## monoclinic gallium(III) oxide, point defect Ir_Ga, charge +2, spin 1, on the Ga site with 6 O at a mean 2.00 Å, about Cs symmetry, nucleus: Ga with 6 O at 1.91 to 2.11 Å, 3.13 Å from the atom with the most spin, mean of 2 alike
DD-PBE0 on HSE06 geometries results
e²qQ/h for ⁶⁹Ga: 14.0 MHz
Voronoi atomic spin population ρ: -0.002 electrons

## amorphous In-Ga oxide (In:Ga = 1:2), O atom (bonded to 1 In and 2 Ga; 3.48 Å from the defect) at interstitial H (charge -1; as a hydroxyl; nearest metals Ga at 2.4 Å, Ga at 2.4 Å, Ga at 2.5 Å, Ga at 2.7 Å and In at 2.9 Å)
LAK on r2SCAN geometries results
remark: such values missed their lab check; a learned potential made the glass; metals trap two of the electrons, and in HSE06 such forms are almost never as stable as charge +1; includes a lasting rearrangement of the glass
¹⁷O quadrupolar coupling constant C_Q: 4.37 MHz

## Hf0.5Zr0.5O2 in the polar orthorhombic phase (space group Pca2_1, No. 29) with uncompensated V_O on 3.12% of O sites, (111) film, 0% biaxial strain, Hf16Zr16O62 SQS cell, homogeneous polarization switching via the tetragonal phase
HSE06 on r2SCAN+rVV10 geometries results
remark: not checked against measurements
barrier height for polarization switching: 61.3 meV per formula unit

## α-cristobalite SiO2(101) with 4.9 single silanols per nm², etch step (*CH2)2(*O)SiF + H(g) → (*CH2)2SiF• + *OH (H• breaking the Si-O back bond, from the O side; CH2 in place of two of the site's O neighbours), 1.63 nm² cell
HSE06-D3(BJ)//r2SCAN+rVV10 results
calculated thin-slab energy gap before the reaction step, taking surface states into account: 7.11 eV
slab valence band maximum (VBM) including surface states, relative to vacuum, before reaction: -8.38 eV
position of the slab's lowest empty level prior to reaction, with the vacuum level set to zero: -1.28 eV
calculated E_gap (thin slab, incl. surface states, TS): 1.73 eV
calculated E_gap (thin slab, incl. surface states, products adsorbed): 2.90 eV

## ordered Hf0.5Zr0.5O2 [Pc], (H_i + Al_Zr) complex, polar orthorhombic phase, Hf and Zr in alternate (001) planes, charge -1, spin 1/2, about C1 symmetry, nucleus: Hf with 7 O at 2.05 to 2.27 Å, 3.28 Å from the atom with the most spin
DD-PBE0 on HSE06 geometries results
remark: hardly checked against measurements for such a metal; this charge is never the stable one; the isotropic part lacks core polarization
¹⁷⁷Hf Fermi contact hyperfine interaction: -9.11 MHz
dipolar ¹⁷⁷Hf hyperfine coupling constant T (A∥ = a_iso + 2T): 3.88 MHz

## polar orthorhombic (Pca21) Hf0.5Zr0.5O2 with Y on 12.5% of the cation sites and Mo on 6.25% of the cation sites, fully relaxed (zero stress), one Hf13Zr13Y4Mo2O64 SQS realization, single ferroelectric domain, Voigt axes 1 ∥ long lattice vector and 3 ∥ P counted from fluorite
DFT-HSE06 results
remark: not checked against measurements
elastic constant C11: 253 GPa
elastic constant C22: 356 GPa
elastic constant C33: 356 GPa
elastic constant C23: 111 GPa
elastic constant C13: 66 GPa
elastic constant C12: 96 GPa

## β-Si3N4(0001) with 6.0 NH2 and 6.0 NH per nm², band of the Si-N stretch of NH bonded to Ru and Si (one mode per cell) at the reacting site after the step N-H* + Ru(EtCp)(dmpd) → N-Ru(EtCp)* + Hdmpd (dmpd = 2,4-dimethylpentadienyl), 1.5 nm² cell
DFT-PBEsol results
remark: the product may have lower forms
average interatomic distance in the bonds that stretch: 1.713 angstrom

## gas-phase protolysis MoHCp(CO)3 + CH3OH → MoH(CH3O)(CO)3 + CpH
ωB97X-D3(BJ) (ωB97X-V for some structures) results
activation entropy at 298 K and 1 bar relative to the separated reactants on the singlet surface: -154.7 J/(mol K)
ΔE_ZPE (singlet TS minus separated reactants): -11.6 kJ mol⁻¹